DFT results

With r²SCAN+rVV10, we obtain for CsThNi₄Ge₄ (cesium thorium nickel germanide) (P4/mmm) a density of 7.42 g/cm³, an energy above competing phases of 146 meV/atom, a cohesive energy of 4.69 eV/atom and a states at Fermi level of 0.75 per eV per atom.